Simulation summary

Within DFT-HSE06, Si$_{7}$C in P$\bar{4}$m2 (+0.5% biaxial strain in the (001) plane) (remark: doubtful) is found to have a calculated energy gap of 0.33 eV.
Hg$_{2}$Cd$_{3}$SSe$_{4}$ in Imm2 was studied in PET-OMat-S (machine-learned potential) (remark: without LO-TO splitting), where its highest-frequency Γ mode without LO–TO splitting equals 247 1/cm.
Within DFT-PBEsol, PbMg$_{4}$Te$_{2}$Se$_{3}$ in Cm is found to have a calculated density of 4.328 g cm⁻³, an average nearest-neighbour interatomic distance of 2.639 angstrom, an a-axis lattice constant of 22.00 angstrom, a lattice constant b of 4.423 angstrom, a cell length c of 6.411 angstrom and a ∠(a, c) of the conventional cell of 101.5 degrees.
Within DFT-HSE06, Ba$_{4}$SnSiS$_{8}$ in Pm is found to have a calculated energy gap of 3.53 eV.
Within SevenNet-l3i5 (machine-learned potential), Zn$_{5}$Cu$_{4}$ in I4/mmm (at 12 GPa) (remark: doubtful: it relaxed to a cell whose proportions differ from the given one's by over 8%) is found to have an average volume per atom of 12.1 Å³/atom.
TaRh$_{2}$Cu in Pmmm was studied in DFT-r2SCAN, where its average volume per atom equals 14.3 Å³/atom.
Ca6Mg2Cu3Ag in I4mm was studied in DFT-r2SCAN, where its calculated energy gap equals 0.00 eV.
Within DFT-r2SCAN, Cs2AgAlCl6 in Fm-3m (on the lattice of Cs2KAlCl6) is found to have an ε$_{∞}$ (isotropic average) of 2.932, a mean long-wavelength refractive index of 1.712 and a linear birefringence (e-ray index minus o-ray index) of 0.000.
Within DFT-r2SCAN, InGaAlAs$_{3}$ in P3m1 (-1.5% uniaxial strain along [0001]) is found to have an average volume per atom of 24.4 Å³/atom.
Within DFT-HSE06, NiCu$_{4}$ in I4/m (-1.2% biaxial strain in the (001) plane) is found to have a lowest zone-centre optic mode frequency (negative when imaginary) of 158.3 1/cm.
Within DFT (LDA), AlPSiS in P3m1 is found to have a calculated energy gap of 0.72 eV.
Within DFT-r2SCAN, NaAg$_{4}$I$_{5}$ in I4/mmm is found to have an enthalpy of formation of -0.62 eV atom⁻¹.